## α-quartz SiO2 in No. 154, Mg-F pair (Mg(Si)–F(i)), ground-state configuration in each charge state
HSE06 hybrid DFT results
remark: the supercell may bias an open shell's anisotropy; not checked against measurements
gradient of formation energy against tensile biaxial strain, (001) plane, charge -2, p-type limit (EF at VBM): -87 meV/%
strain sensitivity of the defect formation energy under [100] uniaxial tensile stress, signed minimum over orientations (q = -2, Fermi level at VBM): -71 meV/%
max. dE_f/dε over orientations (uniaxial stress ∥ [100], tensile ε > 0, q = -2, EF = E_VBM): -21 meV/%

## tetragonal rutile SnO2, Os substitutional on Sn, ground-state configuration in each charge state
DD-r²SCAN results
remark: the supercell may bias an open shell's anisotropy; not checked against measurements
gradient of formation energy against tensile biaxial strain, (001) plane, charge +1, p-type limit (EF at VBM): 79 meV/%
dE_f/dε (uniaxial stress ∥ [100], tensile ε > 0, q = +1, EF = E_VBM): 16 meV/%

## monoclinic HfO2 in No. 14, S-vacancy pair (S(O)–v(O)), ground-state configuration in each charge state
DD-r²SCAN results
remark: the supercell may bias an open shell's anisotropy; not checked against measurements
gradient of formation energy against tensile biaxial strain, (001) plane, charge +1, p-type limit (EF at VBM): -200 meV/%
dE_f/dε (uniaxial stress ∥ [100], tensile ε > 0, q = +1, EF = E_VBM): -11 meV/%

## sapphire (Al2O3), Cl-Y pair (Cl(O)–Y(Al)), ground-state configuration in each charge state
DD-r²SCAN results
remark: the supercell may bias an open shell's anisotropy; not checked against measurements
gradient of formation energy against tensile biaxial strain, (001) plane, charge +2, p-type limit (EF at VBM): -591 meV/%
strain sensitivity of the defect formation energy under [100] uniaxial tensile stress, signed minimum over orientations (q = +2, Fermi level at VBM): -237 meV/%
max. dE_f/dε over orientations (uniaxial stress ∥ [100], tensile ε > 0, q = +2, EF = E_VBM): -155 meV/%

## hafnon (HfSiO4), La-H pair (La(Hf)–H(i)), ground-state configuration in each charge state
HSE06 hybrid DFT results
remark: the supercell may bias an open shell's anisotropy; not checked against measurements
gradient of formation energy against tensile biaxial strain, (001) plane, charge +1, p-type limit (EF at VBM): -311 meV/%
strain sensitivity of the defect formation energy under [100] uniaxial tensile stress, signed minimum over orientations (q = +1, Fermi level at VBM): -180 meV/%
max. dE_f/dε over orientations (uniaxial stress ∥ [100], tensile ε > 0, q = +1, EF = E_VBM): -116 meV/%